hydroxylated α-cristobalite SiO2(101) (single silanols, 4.9 OH/nm²), band of the Hf-O stretch of O bonded to Hf and La (mixed with the Si-O stretch of OH bonded to Hf and Si; one mode per cell) at the reacting site after the step La-O-H* + HfCl4 → La-O-HfCl3* + HCl (earlier: LaCp3 binds at O-H and loses Cp as CpH, then H2O replaces the grafted group's Cp with OH, releasing CpH (twice)), simulation cell of 1.6 nm²; r2SCAN+rVV10 (remark: such values missed their lab check in r2SCAN+rVV10; the product may have lower forms); harmonic frequency 805 cm^-1
monoclinic HfO2 [P21/c], Ba on Hf's site next to Zr on Hf's site, charge -1, spin 1/2, about C1 symmetry, nucleus: Hf with 7 O at 2.00 to 2.74 Å, 2.74 Å from the atom with the most spin; PBEsol on HSE06 geometries (remark: this charge is never the stable one; the isotropic part lacks core polarization); isotropic component of the ¹⁷⁷Hf hyperfine tensor -12.1 MHz; dipolar ¹⁷⁷Hf hyperfine coupling constant T (A∥ = a_iso + 2T) 0.03 MHz